With DFT-r2SCAN, we obtain for CoGa3Sm8 (space group #186) a shear modulus of 22.5 GPa, a modulus of elasticity of 58.8 GPa, a ν of 0.31, a mass per unit volume of 7.68 g/cm3, a hydrostatic bulk modulus of 49.8 GPa and a Ranganathan–Ostoja-Starzewski anisotropy index of 1.0. Calculations on Al3Mn2 (space group #139) with DFT-r2SCAN yield a shear modulus of 70.5 GPa, a modulus of elasticity of 174 GPa, a ν of 0.23, a mass per unit volume of 4.46 g/cm3, a hydrostatic bulk modulus of 108 GPa and a Ranganathan–Ostoja-Starzewski anisotropy index of 0.28. With DFT-r2SCAN, we obtain for Ti4FeZn3 (space group P4/mmm) a shear modulus of 59.4 GPa, a modulus of elasticity of 153 GPa, a ν of 0.29, a mass per unit volume of 6.17 g/cm3, a hydrostatic bulk modulus of 121 GPa and a Ranganathan–Ostoja-Starzewski anisotropy index of 1.9. Calculations on Ni3PtSc4 (space group #166) with DFT-r2SCAN yield a shear modulus of 47.5 GPa, a modulus of elasticity of 126 GPa, a ν of 0.33, a mass per unit volume of 7.08 g/cm3, a hydrostatic bulk modulus of 124 GPa and a Ranganathan–Ostoja-Starzewski anisotropy index of 0.05. Calculations on La2Rh2Ge (space group C2/c) with DFT-r2SCAN yield a shear modulus of 23.5 GPa, a modulus of elasticity of 65.0 GPa, a ν of 0.39, a mass per unit volume of 8.46 g/cm3, a hydrostatic bulk modulus of 94.0 GPa and a Ranganathan–Ostoja-Starzewski anisotropy index of 1.1. Calculations on Ti2CoRh (space group P4/mmm) with DFT-r2SCAN yield a shear modulus of 78.3 GPa, a modulus of elasticity of 206 GPa, a ν of 0.31, a mass per unit volume of 7.61 g/cm3, a hydrostatic bulk modulus of 184 GPa and a Ranganathan–Ostoja-Starzewski anisotropy index of 0.01. Calculations on Pd3Bi2S2 (space group C2/m) with DFT-r2SCAN yield a shear modulus of 14.6 GPa, a modulus of elasticity of 40.5 GPa, a ν of 0.39, a mass per unit volume of 8.92 g/cm3, a hydrostatic bulk modulus of 60.0 GPa and a Ranganathan–Ostoja-Starzewski anisotropy index of 0.92. Calculations on As4Co2Hf2Pd2Zr (space group #6) with DFT-r2SCAN yield a shear modulus of 61.9 GPa, a modulus of elasticity of 162 GPa, a ν of 0.31, a mass per unit volume of 9.66 g/cm3, a hydrostatic bulk modulus of 142 GPa and a Ranganathan–Ostoja-Starzewski anisotropy index of 0.13.